First-principles data

At the PET-OMat-S (machine-learned potential) level, YLuV2O8 (I-4) shows a softest optical mode frequency at q = 0 (negative if unstable) of 118.3 cm⁻¹. At the DFT-PBEsol level, K$_2$AlO$_2$F (P-3m1, No. 164) (in the unit cell of K$_2$RhO$_2$F) shows a softest optical mode frequency at q = 0 (negative if unstable) of 103.0 cm⁻¹. At the DFT-PBEsol level, Ga$_2$Al$_2$PSb$_2$As (C2, No. 5) shows a Vickers hardness (empirical model) of 5.513 GPa, a polycrystalline longitudinal sound velocity of 4.988 km s⁻¹, a polycrystalline transverse sound velocity of 2.839 km s⁻¹ and a Debye temperature Θ$_D$ from the average sound velocity of 321.9 K. At the r2SCAN+rVV10 level, Ca$_3$MgPAsI$_2$ (Pm, No. 6) shows an atomic volume of 28.9 A^3/atom. At the DFT-HSE06 level, CsHO (Cmc2$_1$, No. 36) ((001) biaxial strain, ε = -3%) shows a calculated band-gap energy of 5.44 eV. According to vdW-DF2, Sn3AsO4F3 (R3) has an electron effective mass of 1.18 m_e. At the DFT-HSE06 level, Fr$_2$NaTlF$_6$ (Fm-3m, No. 225) shows a calculated band-gap energy of 5.56 eV. According to DFT-HSE06, ScPt$_2$Zn (I4/mmm, No. 139) has a density of states within about 0.2 eV of the Fermi energy of 0.237 states/eV per atom, an average band velocity magnitude at E$_F$ of 9.089 10⁵ m/s, a G$_H$ of 73.22 GPa, an E$_{Hill}$ of 191.9 GPa, an elastic stiffness constant C$_{11}$ of 225.2 GPa and an elastic stiffness constant C$_{12}$ of 145.2 GPa. At the TASK level, Ca2N2S (C2/c) (+0.8% uniaxial strain along [010]) shows a density of states within about 0.2 eV of the Fermi energy of 0.472 states/eV per atom. According to DFT-r2SCAN, Ti$_2$CuAs$_4$ (P-4m2, No. 115) has a density of states within about 0.2 eV of the Fermi energy of 0.323 states/eV per atom. At the r2SCAN-L level, B20 PtAl shows an atomic volume of 14.7 A^3/atom. According to DFT-PBEsol, InAl$_2$NP$_2$ (Imm2, No. 44) has an atomic volume of 18.2 A^3/atom. According to DFT-PBEsol, LiSc$_2$TaO$_6$ (R3, No. 146) has a G$_H$ of 63.41 GPa, an E$_{Hill}$ of 160.8 GPa, an elastic stiffness constant C$_{11}$ of 241.0 GPa, an elastic stiffness constant C$_{12}$ of 107.0 GPa and an elastic stiffness constant C$_{13}$ of 52.46 GPa. At the optB86b-vdW level, Ca5Bi2O2 (P4/mmm) shows an atomic volume of 23.8 A^3/atom. At the SevenNet-l3i5 (machine-learned potential) level, Sc$_3$Ir$_2$In$_3$ (P-62m, No. 189) (remark: without LO-TO splitting) shows a highest optical phonon frequency at Γ of 211 cm⁻¹. According to RPA@PBEsol, MnWB$_4$ (Immm, No. 71) (remark: doubtful: it includes the strain energy of another functional's geometry) has a ΔH$_f$ of -0.16 eV per atom.